Calculated properties

[r2SCAN, harmonic] Heusler AlHfPd2 (Fm-3m, no. 225): lowest Γ-point optical phonon frequency (r2SCAN, negative if imaginary) = 74 cm^-1, highest q = 0 phonon frequency from the analytic part of the r2SCAN dynamical matrix = 238 cm^-1, lowest cell-doubling phonon frequency (r2SCAN, negative if imaginary) = 36 cm^-1, max. imag. phonon freq. (r2SCAN, listed as negative, 0 if none) = 0 cm^-1, phonon cutoff frequency from r2SCAN = 266 cm^-1, r²SCAN mean phonon frequency = 134 cm^-1
[G0W0@r2SCAN (with r2SCAN's spin-orbit coupling added)] chalcopyrite CdSiAs2 (I-42d, no. 122): smallest direct bandgap in single-shot GW (G₀W₀) with spin–orbit effects = 1.53 eV, computed minimum direct gap minus fundamental gap from G0W0 with spin-orbit coupling = 0.00 eV
[DFT-r2SCAN] (20-21) Fe4ThB surface (P6/mmm, no. 191): E_surf = 2.21 J/m^2
[DFT-r2SCAN] TlAu5 (P6/mmm, no. 191): modulus of rigidity (G) = 12 GPa, elastic modulus = 35 GPa
[DFT-r2SCAN] C15b Ni5Hf: α_V/3 at room temperature (r2SCAN, full QHA) = 10.9 ×10⁻⁶ K⁻¹, degree of cancellation of the positive thermal expansivity contribution by negative-γ phonon modes at room temperature (r2SCAN meta-GGA) = 0.00 %
[DFT-r2SCAN] InAsO3 (R3m): cell volume per atom = 15.6 A^3/atom
[r2SCAN+rVV10] LaCd3As3 (Ama2): modulus of rigidity (G) = 29 GPa, elastic modulus = 74 GPa
[DFT-r2SCAN] Be2MgN2 (P-3m1, no. 164): formation enthalpy = -1.21 eV per atom
[AFQMC on cohesion (against r2SCAN)] ZnYPO (R-3m, no. 166): AFQMC correction to the cohesive energy = -0.03 eV per atom
[DFT-r2SCAN] HgCu4Sc (F-43m, no. 216): bulk modulus B = 132 GPa
[r2SCAN+DMFT at 600 K, paramagnetic] CoMnN2 (R-3m): DMFT instantaneous local magnetic moment = 3.331 μ_B, DMFT persistent local moment = 3.10 μ_B, paramagnetic DMFT band gap = 0.0 eV
[r2SCAN+rVV10] Tl3Ba (P63/mmc, no. 194): magnetization M = 0.00 μB/atom